Calculated properties

[Boltzmann equation in r2SCAN, with Se's mass set to 127.6] Cu3PSe2S2 [Pmn21], temperature: 300, mass of: Se, mass: 127.6: mean lattice thermal conductivity at 300 K by the Boltzmann equation in r2SCAN, with one element's mass changed = 2.64 W/(m K), lattice thermal conductivity in its best direction at 300 K by the Boltzmann equation in r2SCAN, with one element's mass changed = 2.99 W/(m K), lattice thermal conductivity in its worst direction at 300 K by the Boltzmann equation in r2SCAN, with one element's mass changed = 2.26 W/(m K), ratio of the best direction's lattice thermal conductivity to the worst's at 300 K by the Boltzmann equation in r2SCAN, with one element's mass changed = 1.32, mean lattice thermal conductivity with one isotope of each element at 300 K by the Boltzmann equation in r2SCAN, with one element's mass changed = 2.66 W/(m K), mean width of the phonons, as a share of their frequency, at 300 K by the Boltzmann equation in r2SCAN, with one element's mass changed = 3.34 %
[Boltzmann equation in r2SCAN, with Ga's mass set to 300] GaGeO3 [P-31m], temperature: 300, mass of: Ga, mass: 300.0: mean lattice thermal conductivity at 300 K by the Boltzmann equation in r2SCAN, with one element's mass changed = 20.68 W/(m K), lattice thermal conductivity in its best direction at 300 K by the Boltzmann equation in r2SCAN, with one element's mass changed = 23.09 W/(m K), lattice thermal conductivity in its worst direction at 300 K by the Boltzmann equation in r2SCAN, with one element's mass changed = 15.86 W/(m K), ratio of the best direction's lattice thermal conductivity to the worst's at 300 K by the Boltzmann equation in r2SCAN, with one element's mass changed = 1.46, mean lattice thermal conductivity with one isotope of each element at 300 K by the Boltzmann equation in r2SCAN, with one element's mass changed = 21.24 W/(m K), mean width of the phonons, as a share of their frequency, at 300 K by the Boltzmann equation in r2SCAN, with one element's mass changed = 1.09 %
[Boltzmann equation in r2SCAN, with Mg's mass set to 65.4] ordered Mg0.25Zn0.75Te [I-42m], temperature: 300, mass of: Mg, mass: 65.4: mean lattice thermal conductivity at 300 K by the Boltzmann equation in r2SCAN, with one element's mass changed = 11.74 W/(m K), lattice thermal conductivity in its best direction at 300 K by the Boltzmann equation in r2SCAN, with one element's mass changed = 11.91 W/(m K), lattice thermal conductivity in its worst direction at 300 K by the Boltzmann equation in r2SCAN, with one element's mass changed = 11.41 W/(m K), ratio of the best direction's lattice thermal conductivity to the worst's at 300 K by the Boltzmann equation in r2SCAN, with one element's mass changed = 1.04, mean lattice thermal conductivity with one isotope of each element at 300 K by the Boltzmann equation in r2SCAN, with one element's mass changed = 12.05 W/(m K), mean width of the phonons, as a share of their frequency, at 300 K by the Boltzmann equation in r2SCAN, with one element's mass changed = 1.03 %
[Boltzmann equation in r2SCAN+rVV10, with Ca's mass set to 87.6] Ca3SbBO3 [P63/mmc], temperature: 300, mass of: Ca, mass: 87.6: mean lattice thermal conductivity at 300 K by the Boltzmann equation in r2SCAN, with one element's mass changed = 2.54 W/(m K), lattice thermal conductivity in its best direction at 300 K by the Boltzmann equation in r2SCAN, with one element's mass changed = 2.85 W/(m K), lattice thermal conductivity in its worst direction at 300 K by the Boltzmann equation in r2SCAN, with one element's mass changed = 2.39 W/(m K), ratio of the best direction's lattice thermal conductivity to the worst's at 300 K by the Boltzmann equation in r2SCAN, with one element's mass changed = 1.19, mean lattice thermal conductivity with one isotope of each element at 300 K by the Boltzmann equation in r2SCAN, with one element's mass changed = 2.60 W/(m K), mean width of the phonons, as a share of their frequency, at 300 K by the Boltzmann equation in r2SCAN, with one element's mass changed = 3.75 %
[Boltzmann equation in r2SCAN, with Te's mass set to 45] Sc2SiTe [R-3m], temperature: 300, mass of: Te, mass: 45.0 (remark: without scattering by electrons; metallic, and in good metals electrons carry most of the heat; the lattice part leaves out scattering by electrons, so may be too high): mean lattice thermal conductivity at 300 K by the Boltzmann equation in r2SCAN, with one element's mass changed = 23.87 W/(m K), lattice thermal conductivity in its best direction at 300 K by the Boltzmann equation in r2SCAN, with one element's mass changed = 24.21 W/(m K), lattice thermal conductivity in its worst direction at 300 K by the Boltzmann equation in r2SCAN, with one element's mass changed = 23.21 W/(m K), ratio of the best direction's lattice thermal conductivity to the worst's at 300 K by the Boltzmann equation in r2SCAN, with one element's mass changed = 1.04, mean lattice thermal conductivity with one isotope of each element at 300 K by the Boltzmann equation in r2SCAN, with one element's mass changed = 24.36 W/(m K), lattice thermal conductivity along a at 300 K by the Boltzmann equation in r2SCAN, with one element's mass changed = 24.21 W/(m K)
[Boltzmann equation in r2SCAN, with Mg's mass set to 112.4] MgCd7O8 [P3m1], temperature: 300, mass of: Mg, mass: 112.4: mean lattice thermal conductivity at 300 K by the Boltzmann equation in r2SCAN, with one element's mass changed = 7.95 W/(m K), lattice thermal conductivity in its best direction at 300 K by the Boltzmann equation in r2SCAN, with one element's mass changed = 9.68 W/(m K), lattice thermal conductivity in its worst direction at 300 K by the Boltzmann equation in r2SCAN, with one element's mass changed = 7.08 W/(m K), ratio of the best direction's lattice thermal conductivity to the worst's at 300 K by the Boltzmann equation in r2SCAN, with one element's mass changed = 1.37, mean lattice thermal conductivity with one isotope of each element at 300 K by the Boltzmann equation in r2SCAN, with one element's mass changed = 8.24 W/(m K), mean width of the phonons, as a share of their frequency, at 300 K by the Boltzmann equation in r2SCAN, with one element's mass changed = 1.36 %
[Boltzmann equation in r2SCAN, with Ge's mass set to 264.7] AgInGeSe4 [I-4], temperature: 300, mass of: Ge, mass: 264.7: mean lattice thermal conductivity at 300 K by the Boltzmann equation in r2SCAN, with one element's mass changed = 2.44 W/(m K), lattice thermal conductivity in its best direction at 300 K by the Boltzmann equation in r2SCAN, with one element's mass changed = 2.46 W/(m K), lattice thermal conductivity in its worst direction at 300 K by the Boltzmann equation in r2SCAN, with one element's mass changed = 2.43 W/(m K), ratio of the best direction's lattice thermal conductivity to the worst's at 300 K by the Boltzmann equation in r2SCAN, with one element's mass changed = 1.01, mean lattice thermal conductivity with one isotope of each element at 300 K by the Boltzmann equation in r2SCAN, with one element's mass changed = 2.48 W/(m K), mean width of the phonons, as a share of their frequency, at 300 K by the Boltzmann equation in r2SCAN, with one element's mass changed = 1.64 %
[Boltzmann equation in r2SCAN, with S's mass set to 8] hexagonal lanthanum oxysulphide, temperature: 300, grain: 20, mass of: S, mass: 8.0: mean lattice thermal conductivity at 300 K by the Boltzmann equation in r2SCAN, with one element's mass changed = 11.26 W/(m K), lattice thermal conductivity in its best direction at 300 K by the Boltzmann equation in r2SCAN, with one element's mass changed = 12.35 W/(m K), lattice thermal conductivity in its worst direction at 300 K by the Boltzmann equation in r2SCAN, with one element's mass changed = 9.07 W/(m K), ratio of the best direction's lattice thermal conductivity to the worst's at 300 K by the Boltzmann equation in r2SCAN, with one element's mass changed = 1.36, mean lattice thermal conductivity with one isotope of each element at 300 K by the Boltzmann equation in r2SCAN, with one element's mass changed = 11.26 W/(m K), mean width of the phonons, as a share of their frequency, at 300 K by the Boltzmann equation in r2SCAN, with one element's mass changed = 1.90 %
[Boltzmann equation in r2SCAN, with Sr's mass set to 23] SrAl2O4 [P21/c], temperature: 300, mass of: Sr, mass: 23.0: mean lattice thermal conductivity at 300 K by the Boltzmann equation in r2SCAN, with one element's mass changed = 3.27 W/(m K), lattice thermal conductivity in its best direction at 300 K by the Boltzmann equation in r2SCAN, with one element's mass changed = 3.45 W/(m K), lattice thermal conductivity in its worst direction at 300 K by the Boltzmann equation in r2SCAN, with one element's mass changed = 2.99 W/(m K), ratio of the best direction's lattice thermal conductivity to the worst's at 300 K by the Boltzmann equation in r2SCAN, with one element's mass changed = 1.16, mean lattice thermal conductivity with one isotope of each element at 300 K by the Boltzmann equation in r2SCAN, with one element's mass changed = 3.27 W/(m K), mean width of the phonons, as a share of their frequency, at 300 K by the Boltzmann equation in r2SCAN, with one element's mass changed = 1.89 %
[Boltzmann equation in r2SCAN, with Hf's mass set to 47.9] In2HfO5 [Pnma], temperature: 300, mass of: Hf, mass: 47.9: mean lattice thermal conductivity at 300 K by the Boltzmann equation in r2SCAN, with one element's mass changed = 2.67 W/(m K), lattice thermal conductivity in its best direction at 300 K by the Boltzmann equation in r2SCAN, with one element's mass changed = 2.92 W/(m K), lattice thermal conductivity in its worst direction at 300 K by the Boltzmann equation in r2SCAN, with one element's mass changed = 2.21 W/(m K), ratio of the best direction's lattice thermal conductivity to the worst's at 300 K by the Boltzmann equation in r2SCAN, with one element's mass changed = 1.32, mean lattice thermal conductivity with one isotope of each element at 300 K by the Boltzmann equation in r2SCAN, with one element's mass changed = 2.68 W/(m K), mean width of the phonons, as a share of their frequency, at 300 K by the Boltzmann equation in r2SCAN, with one element's mass changed = 5.69 %
[Boltzmann equation in r2SCAN, with Hg's mass set to 65.4] MgHgTe2 [I-42d], temperature: 300, mass of: Hg, mass: 65.4: mean lattice thermal conductivity at 300 K by the Boltzmann equation in r2SCAN, with one element's mass changed = 1.80 W/(m K), lattice thermal conductivity in its best direction at 300 K by the Boltzmann equation in r2SCAN, with one element's mass changed = 1.83 W/(m K), lattice thermal conductivity in its worst direction at 300 K by the Boltzmann equation in r2SCAN, with one element's mass changed = 1.75 W/(m K), ratio of the best direction's lattice thermal conductivity to the worst's at 300 K by the Boltzmann equation in r2SCAN, with one element's mass changed = 1.05, mean lattice thermal conductivity with one isotope of each element at 300 K by the Boltzmann equation in r2SCAN, with one element's mass changed = 1.82 W/(m K), mean width of the phonons, as a share of their frequency, at 300 K by the Boltzmann equation in r2SCAN, with one element's mass changed = 2.91 %
[Boltzmann equation in r2SCAN+rVV10, with Ga's mass set to 27] chalcopyrite copper gallium ditelluride [I-42d], temperature: 300, mass of: Ga, mass: 27.0: mean lattice thermal conductivity at 300 K by the Boltzmann equation in r2SCAN, with one element's mass changed = 12.31 W/(m K), lattice thermal conductivity in its best direction at 300 K by the Boltzmann equation in r2SCAN, with one element's mass changed = 12.53 W/(m K), lattice thermal conductivity in its worst direction at 300 K by the Boltzmann equation in r2SCAN, with one element's mass changed = 11.87 W/(m K), ratio of the best direction's lattice thermal conductivity to the worst's at 300 K by the Boltzmann equation in r2SCAN, with one element's mass changed = 1.06, mean lattice thermal conductivity with one isotope of each element at 300 K by the Boltzmann equation in r2SCAN, with one element's mass changed = 12.70 W/(m K), mean width of the phonons, as a share of their frequency, at 300 K by the Boltzmann equation in r2SCAN, with one element's mass changed = 0.88 %
[Boltzmann equation in r2SCAN+rVV10, with Ge's mass set to 118.7] gamma-GeTe [Pnma], temperature: 300, mass of: Ge, mass: 118.7: mean lattice thermal conductivity at 300 K by the Boltzmann equation in r2SCAN, with one element's mass changed = 2.71 W/(m K), lattice thermal conductivity in its best direction at 300 K by the Boltzmann equation in r2SCAN, with one element's mass changed = 5.16 W/(m K), lattice thermal conductivity in its worst direction at 300 K by the Boltzmann equation in r2SCAN, with one element's mass changed = 0.79 W/(m K), ratio of the best direction's lattice thermal conductivity to the worst's at 300 K by the Boltzmann equation in r2SCAN, with one element's mass changed = 6.50, mean lattice thermal conductivity with one isotope of each element at 300 K by the Boltzmann equation in r2SCAN, with one element's mass changed = 2.83 W/(m K), mean width of the phonons, as a share of their frequency, at 300 K by the Boltzmann equation in r2SCAN, with one element's mass changed = 1.10 %
[Boltzmann equation in r2SCAN, with Ba's mass set to 40.1] BaGa4O7 [C2/c], temperature: 300, mass of: Ba, mass: 40.1: mean lattice thermal conductivity at 300 K by the Boltzmann equation in r2SCAN, with one element's mass changed = 5.54 W/(m K), lattice thermal conductivity in its best direction at 300 K by the Boltzmann equation in r2SCAN, with one element's mass changed = 7.64 W/(m K), lattice thermal conductivity in its worst direction at 300 K by the Boltzmann equation in r2SCAN, with one element's mass changed = 4.39 W/(m K), ratio of the best direction's lattice thermal conductivity to the worst's at 300 K by the Boltzmann equation in r2SCAN, with one element's mass changed = 1.74, mean lattice thermal conductivity with one isotope of each element at 300 K by the Boltzmann equation in r2SCAN, with one element's mass changed = 5.56 W/(m K), mean width of the phonons, as a share of their frequency, at 300 K by the Boltzmann equation in r2SCAN, with one element's mass changed = 1.82 %
[Boltzmann equation in r2SCAN, with Cl's mass set to 1] La(CN2)Cl [P21/m], temperature: 300, mass of: Cl, mass: 1.0: mean lattice thermal conductivity at 300 K by the Boltzmann equation in r2SCAN, with one element's mass changed = 6.54 W/(m K), lattice thermal conductivity in its best direction at 300 K by the Boltzmann equation in r2SCAN, with one element's mass changed = 7.83 W/(m K), lattice thermal conductivity in its worst direction at 300 K by the Boltzmann equation in r2SCAN, with one element's mass changed = 4.69 W/(m K), ratio of the best direction's lattice thermal conductivity to the worst's at 300 K by the Boltzmann equation in r2SCAN, with one element's mass changed = 1.67, mean lattice thermal conductivity with one isotope of each element at 300 K by the Boltzmann equation in r2SCAN, with one element's mass changed = 6.55 W/(m K), mean width of the phonons, as a share of their frequency, at 300 K by the Boltzmann equation in r2SCAN, with one element's mass changed = 1.89 %
[Boltzmann equation in r2SCAN, with Se's mass set to 32.1] CdZnSe2 [P-4m2], temperature: 300, grain: 20, mass of: Se, mass: 32.1: mean lattice thermal conductivity at 300 K by the Boltzmann equation in r2SCAN, with one element's mass changed = 10.63 W/(m K), lattice thermal conductivity in its best direction at 300 K by the Boltzmann equation in r2SCAN, with one element's mass changed = 11.01 W/(m K), lattice thermal conductivity in its worst direction at 300 K by the Boltzmann equation in r2SCAN, with one element's mass changed = 9.88 W/(m K), ratio of the best direction's lattice thermal conductivity to the worst's at 300 K by the Boltzmann equation in r2SCAN, with one element's mass changed = 1.11, mean lattice thermal conductivity with one isotope of each element at 300 K by the Boltzmann equation in r2SCAN, with one element's mass changed = 11.29 W/(m K), mean width of the phonons, as a share of their frequency, at 300 K by the Boltzmann equation in r2SCAN, with one element's mass changed = 0.91 %
[Boltzmann equation in r2SCAN, with Bi's mass set to 50.9] BiScO4 [P2/c], temperature: 300, mass of: Bi, mass: 50.9: mean lattice thermal conductivity at 300 K by the Boltzmann equation in r2SCAN, with one element's mass changed = 14.23 W/(m K), lattice thermal conductivity in its best direction at 300 K by the Boltzmann equation in r2SCAN, with one element's mass changed = 15.19 W/(m K), lattice thermal conductivity in its worst direction at 300 K by the Boltzmann equation in r2SCAN, with one element's mass changed = 13.39 W/(m K), ratio of the best direction's lattice thermal conductivity to the worst's at 300 K by the Boltzmann equation in r2SCAN, with one element's mass changed = 1.13, mean lattice thermal conductivity with one isotope of each element at 300 K by the Boltzmann equation in r2SCAN, with one element's mass changed = 14.24 W/(m K), mean width of the phonons, as a share of their frequency, at 300 K by the Boltzmann equation in r2SCAN, with one element's mass changed = 1.18 %
[Boltzmann equation in r2SCAN, with Mg's mass set to 9] Cu2MgSiTe4 [I-42m], temperature: 300, mass of: Mg, mass: 9.0: mean lattice thermal conductivity at 300 K by the Boltzmann equation in r2SCAN, with one element's mass changed = 5.92 W/(m K), lattice thermal conductivity in its best direction at 300 K by the Boltzmann equation in r2SCAN, with one element's mass changed = 6.27 W/(m K), lattice thermal conductivity in its worst direction at 300 K by the Boltzmann equation in r2SCAN, with one element's mass changed = 5.23 W/(m K), ratio of the best direction's lattice thermal conductivity to the worst's at 300 K by the Boltzmann equation in r2SCAN, with one element's mass changed = 1.20, mean lattice thermal conductivity with one isotope of each element at 300 K by the Boltzmann equation in r2SCAN, with one element's mass changed = 6.04 W/(m K), mean width of the phonons, as a share of their frequency, at 300 K by the Boltzmann equation in r2SCAN, with one element's mass changed = 1.29 %
[Boltzmann equation in r2SCAN, with La's mass set to 88.9] orthorhombic lanthanum scandium oxide [Pnma], temperature: 300, mass of: La, mass: 88.9: mean lattice thermal conductivity at 300 K by the Boltzmann equation in r2SCAN, with one element's mass changed = 5.30 W/(m K), lattice thermal conductivity in its best direction at 300 K by the Boltzmann equation in r2SCAN, with one element's mass changed = 5.66 W/(m K), lattice thermal conductivity in its worst direction at 300 K by the Boltzmann equation in r2SCAN, with one element's mass changed = 4.74 W/(m K), ratio of the best direction's lattice thermal conductivity to the worst's at 300 K by the Boltzmann equation in r2SCAN, with one element's mass changed = 1.19, mean lattice thermal conductivity with one isotope of each element at 300 K by the Boltzmann equation in r2SCAN, with one element's mass changed = 5.31 W/(m K), mean width of the phonons, as a share of their frequency, at 300 K by the Boltzmann equation in r2SCAN, with one element's mass changed = 2.35 %
[Boltzmann equation in r2SCAN+rVV10, with Mg's mass set to 200.6] ordered Mg0.5Hg0.5SnP2 [I-4], temperature: 300, mass of: Mg, mass: 200.6: mean lattice thermal conductivity at 300 K by the Boltzmann equation in r2SCAN, with one element's mass changed = 4.84 W/(m K), lattice thermal conductivity in its best direction at 300 K by the Boltzmann equation in r2SCAN, with one element's mass changed = 4.88 W/(m K), lattice thermal conductivity in its worst direction at 300 K by the Boltzmann equation in r2SCAN, with one element's mass changed = 4.76 W/(m K), ratio of the best direction's lattice thermal conductivity to the worst's at 300 K by the Boltzmann equation in r2SCAN, with one element's mass changed = 1.02, mean lattice thermal conductivity with one isotope of each element at 300 K by the Boltzmann equation in r2SCAN, with one element's mass changed = 5.03 W/(m K), mean width of the phonons, as a share of their frequency, at 300 K by the Boltzmann equation in r2SCAN, with one element's mass changed = 0.77 %
[Boltzmann equation in r2SCAN, with P's mass set to 74.9] zinc-blende thallium phosphide, temperature: 300, mass of: P, mass: 74.9 (remark: without scattering by electrons; metallic, and in good metals electrons carry most of the heat; the lattice part leaves out scattering by electrons, so may be too high): mean lattice thermal conductivity at 300 K by the Boltzmann equation in r2SCAN, with one element's mass changed = 17.70 W/(m K), lattice thermal conductivity in its best direction at 300 K by the Boltzmann equation in r2SCAN, with one element's mass changed = 17.70 W/(m K), lattice thermal conductivity in its worst direction at 300 K by the Boltzmann equation in r2SCAN, with one element's mass changed = 17.70 W/(m K), ratio of the best direction's lattice thermal conductivity to the worst's at 300 K by the Boltzmann equation in r2SCAN, with one element's mass changed = 1.00, mean lattice thermal conductivity with one isotope of each element at 300 K by the Boltzmann equation in r2SCAN, with one element's mass changed = 17.90 W/(m K), lattice thermal conductivity along a at 300 K by the Boltzmann equation in r2SCAN, with one element's mass changed = 17.70 W/(m K)
[Boltzmann equation in r2SCAN, with Hf's mass set to 122] NdHfSbO6 [P312], temperature: 300, grain: 20, mass of: Hf, mass: 122.0: mean lattice thermal conductivity at 300 K by the Boltzmann equation in r2SCAN, with one element's mass changed = 7.30 W/(m K), lattice thermal conductivity in its best direction at 300 K by the Boltzmann equation in r2SCAN, with one element's mass changed = 7.99 W/(m K), lattice thermal conductivity in its worst direction at 300 K by the Boltzmann equation in r2SCAN, with one element's mass changed = 5.91 W/(m K), ratio of the best direction's lattice thermal conductivity to the worst's at 300 K by the Boltzmann equation in r2SCAN, with one element's mass changed = 1.35, mean lattice thermal conductivity with one isotope of each element at 300 K by the Boltzmann equation in r2SCAN, with one element's mass changed = 7.36 W/(m K), mean width of the phonons, as a share of their frequency, at 300 K by the Boltzmann equation in r2SCAN, with one element's mass changed = 1.25 %
[Boltzmann equation in r2SCAN, with Sc's mass set to 127.6] Sc4GeTe4 [C2/m], temperature: 300, mass of: Sc, mass: 127.6 (remark: without scattering by electrons): mean lattice thermal conductivity at 300 K by the Boltzmann equation in r2SCAN, with one element's mass changed = 3.64 W/(m K), lattice thermal conductivity in its best direction at 300 K by the Boltzmann equation in r2SCAN, with one element's mass changed = 4.97 W/(m K), lattice thermal conductivity in its worst direction at 300 K by the Boltzmann equation in r2SCAN, with one element's mass changed = 2.90 W/(m K), ratio of the best direction's lattice thermal conductivity to the worst's at 300 K by the Boltzmann equation in r2SCAN, with one element's mass changed = 1.71, mean lattice thermal conductivity with one isotope of each element at 300 K by the Boltzmann equation in r2SCAN, with one element's mass changed = 3.70 W/(m K), lattice thermal conductivity along a at 300 K by the Boltzmann equation in r2SCAN, with one element's mass changed = 2.92 W/(m K)
[Boltzmann equation in r2SCAN, with Mn's mass set to 24.3] Mg2MnF6 [P42/mnm], temperature: 300, mass of: Mn, mass: 24.3 (remark: without scattering by spins): mean lattice thermal conductivity at 300 K by the Boltzmann equation in r2SCAN, with one element's mass changed = 11.09 W/(m K), lattice thermal conductivity in its best direction at 300 K by the Boltzmann equation in r2SCAN, with one element's mass changed = 13.46 W/(m K), lattice thermal conductivity in its worst direction at 300 K by the Boltzmann equation in r2SCAN, with one element's mass changed = 9.91 W/(m K), ratio of the best direction's lattice thermal conductivity to the worst's at 300 K by the Boltzmann equation in r2SCAN, with one element's mass changed = 1.36, mean lattice thermal conductivity with one isotope of each element at 300 K by the Boltzmann equation in r2SCAN, with one element's mass changed = 11.25 W/(m K), lattice thermal conductivity along a at 300 K by the Boltzmann equation in r2SCAN, with one element's mass changed = 9.91 W/(m K)